Computed values

r²SCAN run on SnTaNbO₆(010) (Cm, monoclinic), 7.7 Å film finished: IP = 6.32 eV
HSE run on Ge₂Si₁₀H₃, atomically thin sheet finished: IP = 4.84 eV
HSE run on KLuO₂(112̄0) (R3̄m, rhombohedral), 5.0 Å film finished: IP = 4.19 eV
GGA-PBEsol run on FrGaSSe(110) (P1̄, triclinic), 10.6 Å film finished: IP = 5.02 eV
HSE run on Ge₂Si(100) (P2/m, monoclinic), 10.3 Å film, hydrogen-capped finished: IP = 4.99 eV
HSE run on GdO₂(010) (C2/m, monoclinic), 5.8 Å film finished: IP = 4.68 eV
GGA-PBEsol run on Cu₂CdSiS₂Te₂(110) (Fmm2, orthorhombic), 5.8 Å film finished: IP = 5.62 eV
SG4 run on pyrite-type lead(IV) oxide(110), 3.8 Å film finished: IP = 7.16 eV
LDA run on Hf₃TiS₄Se₄ (Cm, monoclinic), atomically thin sheet, 1 layer finished: IP = 5.80 eV
BEEF-vdW run on NaAcPb₂S₄(100) (I4/mmm, tetragonal), 8.9 Å film finished: IP = 4.65 eV
optB86b-vdW run on GeSbTe₃ (R3̄, rhombohedral), atomically thin sheet, 2 layers finished: IP = 4.90 eV
r²SCAN run on orthorhombic CsMnO4 (Pnma), (001) surface, 11.9 Å film finished: IP = 7.49 eV
r2SCAN+D3(BJ) run on In₂AlNAs₂(100) (I4̄m2, tetragonal), 7.9 Å film finished: IP = 4.78 eV
HSE run on BaH₄O₂Br₂(001) (C2/c, monoclinic), 7.6 Å film finished: IP = 7.23 eV
HSE run on ZnAl₂Se₄ (zinc aluminum selenide) (I4̄2m, tetragonal), (101)-oriented surface, 4.9 Å film finished: IP = 6.79 eV
BEEF-vdW run on InGa₄As₅(010) (Cm, monoclinic), 8.1 Å film finished: IP = 5.19 eV
LDA run on KZnP(112̄0) (P6̄m2, hexagonal), 6.0 Å film finished: IP = 3.84 eV
r2SCAN+rVV10 run on Fr₂TeS₂(110) (Cmc2₁, orthorhombic), 19.2 Å film finished: IP = 3.62 eV
HISS run on WMoSe₂Te₂, atomically thin sheet finished: IP = 5.42 eV
rVV10 run on CoCl₃ (cobalt trichloride) (P3̄1m, trigonal), atomically thin sheet, 1 layer finished: IP = 6.77 eV
r²SCAN run on Zn2GaNO2 (Cmc21), (100) surface, 14.4 Å film finished: IP = 5.75 eV
HISS run on GaVO₄ (gallium orthovanadate) (C2/m, monoclinic), (001)-oriented surface, 6.2 Å film finished: IP = 8.51 eV
r2SCAN+rVV10 run on CrSCl (chromium thiochloride) (P3m1, trigonal), atomically thin sheet, 1 layer (remark: doubtful) finished: IP = 7.01 eV
HSE run on Pb6S2SeTe3 (C2/m), (010) surface, 6.6 Å film finished: IP = 4.50 eV